{"formula": "hexagonal La2O3", "sg": "P-3m1", "case": "Co_La center, charge +3, spin 5/2, about Cs symmetry, nucleus: Co with 4 O at 1.79 to 1.83 Å, part of the defect and with the most spin", "xc": "r2SCAN on HSE06 geometries", "remark": "transition-metal guests' couplings missed their lab check; a lower, rearranged state exists; the orbital term is left out, and may be large; in a test radical the isotropic part was over 25% off the all-electron value", "one-third of the trace of the ⁵⁹Co hyperfine tensor [MHz]": -118, "anisotropic ⁵⁹Co hyperfine parameter b (A∥ = a + 2b) [MHz]": -1.78}
{"formula": "SiIN(C(CH3)(NCH3))(CH3)(ads) → SiN(C(CH3)(NCH3))(CH3)(ads) + I(ads) on NiSi(010) with Ni/Si termination (axes b < a < c)", "xc": "rev-vdW-DF2", "length of the breaking Si-I bond in the transition state [Å]": 2.72, "rigid-slab imaginary frequency at the first-order saddle point, given as a positive number [1/cm]": 17, "total net Bader charge of the adsorbed species in the TS geometry [e]": -1.20, "ΔZPE‡ (forward) [eV]": 0.00}
{"formula": "the reaction CH3CH2OH* → CH2CH2OH* + H* on Ru(0001) precovered with 5.9 Cl per nm²", "case": "1.02 nm² cell", "xc": "rev-vdW-DF2", "remark": "not checked against measurements", "reaction energy with each species adsorbed separately [eV]": 0.22}
{"formula": "dangling bond of N3≡Ga• type near the SiO2 interface with both polar faces of GaN", "case": "0.7 Å into the GaN from interface 1, the Ga face, (0001), of GaN against SiO2, total charge 0, reaction: among the atoms of Ga-H + H2O, a step that breaks Ga-H and O-H and forms Ga-O, Ga-H and H-H", "xc": "HSE06 + transition-state theory with a kT/h prefactor", "remark": "one path at one site in one model; a more direct path may be much lower; not checked against measurements", "log10 of the zero-point-energy-corrected forward reaction frequency in Hz (s⁻¹) at 125 °C": 0.7, "log10 of the zero-point-energy-corrected forward reaction frequency in Hz (s⁻¹) at 400 °C": 5.9}
{"formula": "cubic Y2O3", "sg": "Ia-3", "case": "N on O's site, net spin 1 μB at charge +4 and 2 μB at charge +3, in a metastable form at charge +3", "xc": "HSE", "remark": "it has rearranged away from the named sites; one charge is never the lowest (negative U); a lower electronic state was found; such barriers missed their lab check, and real ones can be far lower", "electron capture barrier from Marcus theory (initial charge state +4) [eV]": 0.68}
{"formula": "Hf solute at the Σ19 (116)/[1-10] symmetrical tilt grain boundary of bcc Mo", "case": "one solute atom per 0.61 nm²", "xc": "GGA-PBEsol", "remark": "only its sign in r2SCAN was checked against measurements", "solute-induced change in the work of separation per solute atom in the Rice-Wang model, lowest-energy site on either fracture surface (negative = embrittling) [eV]": 0.29}
{"formula": "stibnite Sb2S3", "sg": "Pnma", "case": "Zr_Sb center, on the 4c site with 5 S neighbours at a mean 2.70 Å", "xc": "DD-RSH-CAM", "d_min(Zr–S), q = +1 [Å]": 2.59, "Zr displacement from the ideal lattice site, charge state +1 [Å]": 0.32, "d_min(Zr–S), q = -1 [Å]": 2.59, "Zr displacement from the ideal lattice site, charge state -1 [Å]": 0.34}
{"formula": "an O vacancy with Mg in place of Hf beside it near the interface of monoclinic HfO2(001) on amorphous SiO2", "case": "0.2 Å into the monoclinic HfO2 from interface 1", "xc": "TASK", "remark": "one site in one model; a metastable level in HSE06; the defect moves or rebonds away from this site; a nearby site is lower; a lower state of another sort isn't counted; involves a charge at which the stack's own anions bond to each other; the same calculation in HSE06 missed its lab check", "E(+2/+1) − E_v, m-HfO2 [eV]": 2.50}
{"formula": "amorphous In-Ga-O with In:Ga = 1:5", "case": "O atom (bonded to 3 In and 1 Ga; to 2 In and 1 Ga without the defect; 3.16 Å from the defect) at an O vacancy holding one H (charge -1; as H on metal; the missing O was bonded to 1 In and 2 Ga; nearest metals Ga at 1.7 Å, In at 1.9 Å, Ga at 2.1 Å, Ga at 3.1 Å and Ga at 3.6 Å)", "xc": "r²SCAN", "remark": "not checked against measurements; a learned potential made the glass; metals trap two of the electrons, and in HSE06 such forms are almost never as stable as charge +1; without the cell's charged background, about 0.2 eV higher per unit of positive charge; with the core hole its sign may differ", "initial-state O 1s core-level binding energy shift relative to the O average in the defect-free film [eV]": -0.32, "initial-state O 1s core-level binding energy shift relative to the same atom in the defect-free structure [eV]": -0.06}
{"formula": "single H trapped at an O vacancy in amorphous In–Si–O with an In:Si cation ratio of 14:1", "case": "9 sampled sites that can trap electrons, Fermi level at the conduction band minimum", "xc": "HISS", "remark": "a learned potential made the glass; not checked against measurements", "site fraction with stable q = +1 [%]": 100}
{"formula": "zinc-blende SiGe", "sg": "F-43m", "case": "C on Si's site next to interstitial H, an ordered alloy, net spin 1 μB at charge 0 and 0 μB at charge -1, in a metastable form at charge -1", "xc": "DD-r2SCAN", "remark": "the same atoms are lower as another defect", "mass-weighted lattice relaxation ΔQ between the 0 and -1 charge states [amu^½ Å]": 2.63, "largest atom displacement on changing charge state, 0/-1 [Å]": 0.24}
{"formula": "bare AlN(10-10) surface", "case": "ordered monolayer of the thiol C10H5F17S (R-SH → RS* + H*, R = 1H,1H,2H,2H-perfluorodecyl, H* on a surface anion)", "xc": "optB88-vdW on rev-vdW-DF2 geometries", "remark": "this kind of calculation missed its lab check; at one density or more, a packing with broken molecules is lower, so the layer may not last", "coverage Γ of lowest E per molecule (tested at 2.16, 2.59 and 3.24) [molecules/nm²]": 2.16}
{"formula": "(Mg, Nb) co-doped monoclinic HfO2 (P21/c) with 6.25% Mg and 12.5% Nb on the cation sites", "case": "stress-free, one quasi-random Hf26Nb4Mg2O64 cell", "xc": "r²SCAN", "remark": "not checked against measurements", "min(a_pc, b_pc, c_pc) [Å]": 5.087, "middle pseudocubic lattice parameter [Å]": 5.160, "long-axis lattice parameter of the pseudocubic cell [Å]": 5.275}
{"formula": "amorphous Ga-Zn-O with Ga:Zn = 5:1", "case": "O atom (bonded to 3 Ga and 1 Zn; 3.99 Å from the defect) at an O vacancy holding one H (charge +1; as H on metal; the missing O was bonded to 3 Ga; nearest metals Ga at 1.7 Å, Ga at 2.7 Å, Ga at 2.8 Å, Ga at 3.1 Å and Ga at 3.4 Å)", "xc": "LAK on r2SCAN geometries", "remark": "such values missed their lab check; a learned potential made the glass", "¹⁷O quadrupole coupling constant (C_Q) [MHz]": -2.56}
{"formula": "Na atom inserted into amorphous HfO2", "case": "charge +1, Fermi level at mid-gap, mean over cells' lowest sites", "xc": "HSE06 on r2SCAN geometries", "remark": "not checked against measurements; a learned potential made the glass; the glass settled further in some cells", "insertion energy relative to an isolated Na atom [eV]": -2.61}
{"formula": "Cl replacing Si at the NiSi2(111)/TiN(111) coincidence interface (Si-terminated NiSi2, N-terminated TiN)", "case": "substituting for Si 1.3 Å from the interface plane, one solute atom per 0.88 nm², matched at 7:12 surface cells, rotated by 10.9°, TiN strained by -2.8% and -2.8%", "xc": "r²SCAN", "remark": "not checked against measurements; an idealized interface, with no sites tried inside the TiN; the solute relaxes over 1 Å off that site", "energy of the segregated solute minus that of the solute on a substitutional site in bulk NiSi2 [eV]": -1.46}
{"formula": "amorphous In-Ga-Zn oxide (In:Ga:Zn = 5:1:3)", "case": "O atom (bonded to 1 In, 1 Ga and 2 Zn; 2.53 Å from the defect) at an O vacancy with one H 2.4 Å away (charge -1; as H on metal; the missing O was bonded to 2 In, 1 Ga and 1 Zn; the metals nearest to the vacant site are In at 1.5 Å, In at 1.8 Å, Zn at 2.6 Å, Ga at 2.9 Å and Zn at 3.7 Å)", "xc": "r²SCAN", "remark": "such values missed their lab check; a learned potential made the glass; it may ionize in a larger cell; metals trap two of the electrons, and in HSE06 such forms are almost never as stable as charge +1", "¹⁷O quadrupole coupling constant (C_Q) [MHz]": 3.77, "η (EFG)": 0.60}
{"formula": "diamond (C)", "case": "(Be_C–Mg_C) defect complex, charge +1, spin 1/2, about Cs symmetry, nucleus: C with 4 C at 1.53 to 1.54 Å, 2.38 Å from the atom with the most spin, mean of 2 alike", "xc": "DD-PBE0 on HSE06 geometries", "isotropic HFCC for ¹³C [MHz]": 20.5, "b(¹³C) (where A∥ = a + 2b) [MHz]": 4.85, "site spin magnetisation (Voronoi-cell integration) [electrons]": 0.034}
{"formula": "initially bare rutile GeO2(110), after adsorbing 3.7 HCl per nm²", "case": "1.07 nm² cell", "xc": "HSE06//r2SCAN+rVV10", "remark": "sensitive to the slab's thickness", "valence band maximum of the slab's upper half relative to vacuum [eV]": -8.40, "conduction band minimum of the slab's upper half relative to vacuum [eV]": -4.58}
{"formula": "hydroxylated m-HfO2(-111) slab with 2.3 singly coordinated and 2.3 bridge-bonded OH groups per nm² of surface", "case": "C atom (in C6H17HfN3; bonded to 3 H and N; one of 5 alike) of the adsorbed product of the step O-Hf(NMe2)3* + O → O-Hf(NMe2)2(NMeCH2)* + OH (earlier: Hf(NMe2)4 binds at O-H and loses NMe2 as HNMe2), coverage 0.76 per nm²", "xc": "r2SCAN ΔSCF on r2SCAN+rVV10 geometries", "remark": "not checked against measurements; the product may have lower forms", "core-level shift of C 1s, referenced to C bonded to 3 H and N in isolated Hf(NMe2)4, mean of 8 such atoms [eV]": -0.26, "initial-state C 1s binding energy shift vs. C bonded to 3 H and N in gas-phase Hf(NMe2)4, mean of 8 such atoms [eV]": 0.60, "relaxation part of the C 1s core-level binding-energy shift relative to C with 3 H and N neighbors in isolated gas-phase tetrakis(dimethylamino)hafnium, averaged over 8 such atoms [eV]": -0.86}
{"formula": "reaction Ti(N(CH3)2)3Cp(g) + 8 Al(CH3)2Cl(g) + 9/2 H2(g) → Al3Ti(s) + AlCp(g) + 4 Al(CH3)Cl2(g) + 3 HCN(g) + 15 CH4(g)", "xc": "rev-vdW-DF2", "remark": "this method missed its lab check, putting depositions too far uphill", "ΔE_el for the reaction [eV]": -1.91, "reaction Gibbs energy at 200 °C with all gaseous species at partial pressures of 1 bar [eV]": -6.73, "reaction Gibbs energy at 300 °C with all gaseous species at partial pressures of 1 bar [eV]": -7.76, "reaction Gibbs energy at 400 °C with all gaseous species at partial pressures of 1 bar [eV]": -8.75}
{"formula": "initially clean InP(110) after adsorption of 2.7 Br atoms per nm²", "case": "removal of one surface atom as InBr3(g), 1.47 nm² cell", "xc": "HSE06//r2SCAN+rVV10", "remark": "not checked against measurements; a rebuilt layer, which a real surface needn't reach; an upper bound", "lowest removal energy found among the sites, with any ligands supplied by the surface [eV]": 4.35}
{"formula": "Ni4 cluster adsorbed on clean RuO2(110)", "case": "lowest form found, unreacted with the surface", "xc": "GGA-PBEsol", "remark": "the same calculation in r2SCAN+rVV10 missed its lab check; rests on an intact structure that is metastable against reacting with the surface; the program warned about an electronic state; the slab's magnetism may be an artefact", "E_frag (2 + 2 atoms, fragments adsorbed) [eV]": 1.37}
{"formula": "Cl-terminated Ge(001)-(2×1) except at the reaction site", "case": "reaction GeCl4(g) → GeCl3* + Cl* (dissociative adsorption) at the two atoms of one dimer (bare Ge and bare Ge), 2.56 nm² cell", "xc": "r2SCAN+rVV10", "Ge–Ge distance for the bond formed in the reaction, in the product [Å]": 2.45, "r(Cl-Ge), bond formed, in the product geometry [Å]": 2.16}
{"formula": "reaction AlH(iPr-amd)* → Al(iPr-amd)* + H* on Al-terminated Ni2Al3(10-11)", "case": "iPr-amd: N,N'-diisopropylacetamidinate", "xc": "RPBE//rev-vdW-DF2", "remark": "the top lies below the separated reactants or products", "forward barrier E_a,fwd, referenced to the adsorbed reactant [eV]": -0.11}
{"formula": "first-formed intermediate in the aqueous reaction of OH⁻ with the GeO model cluster Ge(OH)-OGeOH that breaks the germanium–oxygen bond", "case": "3 further explicit waters, etchant at 1 mol/L, associative path; at this point: adduct", "xc": "B3LYP-D4/C-PCM", "Ge–O distance to the leaving group [Å]": 1.915}
{"formula": "amorphous Ga-Zn-O with Ga:Zn = 1:5", "case": "Zn atom (bonded to 4 O; 3.53 Å from the defect) at an O vacancy (charge 0; the missing O was bonded to 1 Ga and 3 Zn; nearest metals Ga at 1.5 Å, Zn at 1.6 Å, Zn at 2.7 Å, Zn at 2.8 Å and Zn at 3.1 Å)", "xc": "r²SCAN", "remark": "such values missed their lab check; a learned potential made the glass", "⁶⁷Zn quadrupolar coupling constant C_Q [MHz]": 20.8, "η (EFG)": 0.37}
{"formula": "rutile (TiO2)", "case": "(Ga_Ti–H_i) defect complex, charge -1, spin 1/2, about C1 symmetry, nucleus: Ti with 6 O at 1.86 to 2.05 Å, 2.88 Å from the atom with the most spin", "xc": "PBEsol on HSE06 geometries", "remark": "hardly checked against measurements for such a metal; much of the isotropic part may be the PAW potential's error; the orbital term is left out, and may be large", "isotropic part of the ⁴⁷Ti hyperfine tensor [MHz]": 3.11}
{"formula": "bare tetragonal SrTiO3(001), SrO-ended", "case": "ordered monolayer of the carboxylic acid C9H18O2 (R-COOH → RCOO* + H*, R = octyl, H* on a surface anion)", "xc": "BEEF-vdW on rev-vdW-DF2 geometries", "remark": "not checked against measurements; a small difference, which magnifies errors", "reaction energy per additional molecule as coverage goes from 3.30 to 4.95 nm⁻² (negative if favourable) [eV]": -1.6}
{"formula": "hexagonal NbSi2", "sg": "P6_222", "case": "interstitial H (H_i) diffusion", "xc": "r2SCAN+rVV10 on rescaled r2SCAN geometries", "remark": "not checked against measurements", "activation energy for migration along [001] neglecting zero-point energy [eV]": 0.45, "energy barrier for [001] diffusion with zero-point vibrational energy from r2SCAN [eV]": 0.44}
{"formula": "trisilylamine adsorbed on hydroxylated β-Ga2O3(010), with 5.8 terminal OH and 5.8 bridging OH per nm²", "case": "coverage 0.73 per nm², intact", "xc": "r2SCAN+rVV10", "adsorption-induced deformation energy of the surface [eV]": 0.04, "E(adsorbate in adsorbed geometry) − E(relaxed free adsorbate) [eV]": 0.08, "E_int between the deformed adsorbate and surface [eV]": -0.90, "E_c^nl contribution to E_ads [eV]": -0.46}
{"formula": "interstitial H in amorphous In-Sn oxide (In:Sn = 5:1)", "case": "155-atom sample no. 4, Fermi level at the conduction band minimum, against ½H2", "xc": "HSE", "remark": "a learned potential made the glass; the activation energy is too high, to judge by measurements on In-Ga-Zn oxides", "E_f + E_m (lowest formation energy, long-range migration barrier), q = +1 [eV]": -0.37}